Computed values

Crystal	Space group	System	Functional	Result
LaCuS2	P21/c	I substituting for S (3-fold site), 1 in 16	hybrid DFT (HSE06)	calculated widest band gap in the vicinity of the Fermi level 1.889 eV; calculated HOMO-LUMO gap 0.000 eV
imiterite Ag2HgS2 (0 1 0)	-	3.9 Å thick layer	hybrid DFT (HSE06)	E_surf 0.4 J/m2